Computed values

| Compound | System | Theory | Remark | Result |
|---|---|---|---|---|
| wurtzite-type Al₀.₇₅Sc₀.₂₅N(0001) capacitor with Si-terminated NiSi₂(111) electrodes at zero bias | 8 cation planes thick, ordered alloy with zigzag chains of the rarer cation, fluorite-type NiSi2 strained to fit the film, abrupt single-domain model, at the interface that the polarization points toward | r2SCAN+rVV10 | not checked against measurements | distance between the film's outermost cation plane and the first electrode plane 2.38 angstrom; buckling Δz of the first electrode plane 0.02 angstrom; areal charge density σ of the nearer electrode half from Bader analysis -4.38 e/nm²; average net charge on the film's outermost nitrogen atoms from Bader analysis -2.26 e; z(outermost N) − z(outermost cations) in the film (z pointing outward) -0.49 angstrom |
| gas-phase ion-pair formation e⁻ + IrMeF → IrF⁻ + CH3⁺ + e⁻ | - | r2SCAN-D4//ωB97X-D3(BJ) | not checked against measurements; a ground state's spin is unsure | thermochemical reaction threshold ΔE(0 K) 11.15 eV |